Simulation summary

Q: What does HSE06 give for SrO [P42/mnm]?
A: The calculated min. direct gap is 3.627 eV.
Measurements on SrO (phase not stated) find a smallest direct gap of 5.79 eV (2 K, at X).